Calculated properties

| Compound | Case | Theory | Remark | Ek of OH normal to the surface (t = 62.64 fs) [eV] | Ek of OH normal to the surface (t = 79.29 fs) [eV] |
|---|---|---|---|---|---|
| HBr-modified a-HfO2 (0.8 HBr per nm² added to the bare surface) | recoil ejection of OH from the surface, kick along the outward normal to the group OH as a whole, which has 2 O-Hf bonds to the surface and whose O lies 1.17 Å below the highest atom, 1.19 nm² cell at 0 K, one trajectory after a recoil of 8.44 eV | r2SCAN molecular dynamics | a learned potential made the glass | 0.93 | 0.69 |